Crystal	Symmetry	Method	Height above the crystal of the lowest other structure that a search finds [meV per atom]
ZrSnO4	#13	a search for other structures (HSE06+D3, from learned potentials' guesses)	0.0